First-principles data

| Formula | Space group | Method | Remark | Result |
|---|---|---|---|---|
| cubic zinc chromite (311) | Fd-3m | DFT (r2SCAN) | may be polar | surface energy per unit area 1.93 J m-2 |
| monoclinic Ni2Te3O8 (110) | C2/c | r2SCAN+U | - | surface energy per unit area 0.44 J m-2 |
| tetragonal TcBe16Sn15As32 (100) | P-4 | DFT (r2SCAN) | - | surface energy per unit area 0.94 J m-2 |
| monoclinic Hf2Ti2N3 (001) | C2/m | DFT (r2SCAN) | - | WF 3.48 eV |
| monoclinic ZrTiTe3 | P21/m | r2SCAN+rVV10 | the magnetic order is undecided | magnetization M 0.00 μB/atom |
| monoclinic CaTb3Mn4O12 | Pm | DFT (r2SCAN) | - | cell volume per atom 11.0 A^3/atom |
| monoclinic Fe2Co13 (10-1) | C2/m | DFT (r2SCAN) | - | surface energy per unit area 2.73 J m-2 |
| rhombohedral Ti11ReB24 (01-11) | R-3m | DFT (r2SCAN) | - | surface energy per unit area 3.00 J m-2 |
| spinel cadmium indium selenide | Fd-3m | r2SCAN+rVV10 | - | cell volume per atom 26.4 A^3/atom |
| orthorhombic AgTaS3 | Cmcm | DFT (r2SCAN) | - | formation energy from the elements -0.80 eV/atom |
| monoclinic SrCa3Hf4O12 | Pm | r2SCAN+rVV10 | - | magnetization M 0.00 μB/atom |
| orthorhombic ErFeIr (001) | Imma | DFT (r2SCAN) | - | surface energy per unit area 1.98 J m-2 |